Simulation summary

Within r²SCAN, MgMo$_3$S$_4$ in P$\bar{1}$ is found to have an electron DOS effective mass of 1.9 mₑ, a 300 K effective density of conduction-band states N$_C$ of 6.8e+19 cm^-3, a spacing of the two lowest CBs of 0.25 eV, a valence-band hole effective mass of 1.9 mₑ, a density-of-states mass m$_d$* for holes of 3.0 mₑ and a valence band effective density of states N$_v$ at 300 K of 1.3e+20 cm^-3.
Zr$_2$AlGe in P2$_1$/m was studied in r²SCAN, where its interband ε$_2$ averaged over 800–2500 nm equals 22.
RhAuZn$_2$ in I4/mmm was studied in r²SCAN, where its interband ε$_2$ averaged over 800–2500 nm equals 16.
Tl3AgPu2Se6 in C2/m was studied in r2SCAN+rVV10, where its volume equals 28.1 Å³ per atom.
TmYH2Br4 in P-6m2 was studied in r2SCAN+rVV10, where its electron band mass equals 1.70 mₑ.
NaBr·H$_2$O in Pmma was studied in r2SCAN+rVV10, where its nearest-neighbour O–H distance equals 0.98 Å, its nearest-neighbour Na–O distance equals 2.34 Å and its nearest-neighbour H–Br distance equals 2.37 Å.
Within r²SCAN, LiBaHf$_2$F$_{11}$ in I4/m is found to have an electron DOS effective mass of 6.2 mₑ, a 300 K effective density of conduction-band states N$_C$ of 3.9e+20 cm^-3, a spacing of the two lowest CBs of 0.01 eV, a valence-band hole effective mass of 9.4 mₑ, a density-of-states mass m$_d$* for holes of 11 mₑ and a valence band effective density of states N$_v$ at 300 K of 9.2e+20 cm^-3.
Within r²SCAN, SrMg2Pt2 in I4/mmm (remark: metallic, and in good metals electrons carry most of the heat) is found to have a B/G of 2.47, a P-wave velocity V$_P$ of 3.81 km/s, a transverse speed of sound of 1.96 km/s, a mean sound velocity v$_m$ of 2.19 km/s, a Θ$_D$ of 234 K and a theoretical minimum κ$_L$ of 0.55 W/(m K).
Ag$_5$GeTe$_6$ in C2/m was studied in r2SCAN+rVV10, where its ε′(633 nm) equals -2.8 and its imaginary part of the dielectric constant at a wavelength of 633 nm equals 8.0.
MgV$_4$O$_4$(PO$_4$)$_4$ in P$\bar{1}$ was studied in r2SCAN+U, where its magnetization equals 0.072 T.
Within r2SCAN+U, K$_2$Fe$_2$O(BO$_3$)$_2$ in P321 is found to have a B/G of 2.63, a P-wave velocity V$_P$ of 5.07 km/s, a transverse speed of sound of 2.55 km/s, a mean sound velocity v$_m$ of 2.85 km/s, a Θ$_D$ of 347 K and a theoretical minimum κ$_L$ of 0.94 W/(m K).
Ag3VO4 in Pmn21 was studied in r²SCAN, where its mean Bader charge on silver atoms equals 0.69 e, its mean Bader charge on vanadium atoms equals 2.22 e and its mean Bader charge on oxygen atoms equals -1.07 e.
Within r²SCAN, Ta3Sn in P4/mmm is found to have a shear modulus of 51.2 GPa, a Young's modulus of elasticity of 141 GPa, a Poisson's ratio σ of 0.38, a ρ$_{calc}$ of 14.8 g cm⁻³, a bulk modulus under hydrostatic loading of 188 GPa and an elastic anisotropy index Aᵁ of 6.3.
CaMn$_2$P$_2$ in P$\bar{3}$m1 was studied in r2SCAN + SOC, where its MAE density equals 0.058 MJ/m³ and its MAE equals 0.018 meV per magnetic atom.
Within r²SCAN, YNi$_2$In$_3$ in P6/mmm is found to have a mean Bader charge on yttrium atoms of 1.66 e, a mean Bader charge on nickel atoms of -0.58 e and a mean Bader charge on indium atoms of -0.16 e.
Within r2SCAN+rVV10, LiAcI4 in C2/m is found to have an enthalpy of formation of -1.58 eV/atom.
Within r2SCAN+rVV10, K$_3$Na$_2$SnP$_3$ in Cmce is found to have a B/G of 1.75, a P-wave velocity V$_P$ of 4.24 km/s, a transverse speed of sound of 2.42 km/s, a mean sound velocity v$_m$ of 2.68 km/s, a Θ$_D$ of 266 K and a theoretical minimum κ$_L$ of 0.56 W/(m K).
MnRh$_3$ in Pmmn was studied in r²SCAN, where its EFG V$_{zz}$ (Mn) equals 0.20 ×10²¹ V/m², its Mn quadrupolar asymmetry parameter η$_Q$ equals 0.29, its magnitude of C$_Q$(Mn) equals 1.62 MHz and its highest NQR transition frequency for Mn equals 0.478 MHz.
Within r²SCAN, Mg$_2$Pt$_5$In in Pbam is found to have an unscreened Drude ħω_p of 3.84 eV, a minimum principal-axis bare plasma energy ħω_p,min of 3.77 eV, a localised surface plasmon Q factor (−ε$_1$/ε$_2$) for 633 nm light of 0.37, a solar-weighted absorptance of an optically thick sample of 36 %, a VLT (10 nm film) of 17 % and a width of the hyperbolic region of 0.00 eV.
Within r2SCAN+rVV10 shifted to the HSE06 gap, K$_2$PuI$_4$Br$_2$ in C2/m is found to have a computed excess of the optical onset over the energy gap of 0.25 eV, an optical absorption edge at 10 μm⁻¹ (direct transitions only) of 2.32 eV, a direct absorption coefficient at 589 nm of 7.6 per μm and a theoretical maximum power conversion efficiency of a 0.5 μm thick solar cell from direct absorption of 23.9 %.
Within r²SCAN, ZrTiRh4Zn2 in P4/mmm is found to have a g(E$_F$) of 0.16 per eV per atom.
FeRuBr$_6$ in Cm was studied in HSE, where its max abs(m) in Fe atomic spheres equals 3.94 Bohr magnetons, its max abs(m) in Ru atomic spheres equals 0.98 Bohr magnetons and its max abs(m) in Br atomic spheres equals 0.12 Bohr magnetons.
Mn$_2$CoIn in Imm2 was studied in r²SCAN, where its Bader volume averaged over Mn sites equals 13.5 Å³, its Bader volume averaged over Co sites equals 15.0 Å³ and its Bader volume averaged over In sites equals 18.6 Å³.
SrSn3O4 in P-62c was studied in r²SCAN, where its stiffness matrix element C$_{11}$ equals 57.2 GPa, its stiffness matrix element C$_{12}$ equals 36.2 GPa, its stiffness matrix element C$_{13}$ equals 21.6 GPa, its stiffness matrix element C$_{33}$ equals 137 GPa and its stiffness matrix element C$_{44}$ equals 35.0 GPa.